DFT results

Within r2SCAN, Y3Pd5 (Cmcm) is found to have a formation enthalpy of -0.93 eV/atom.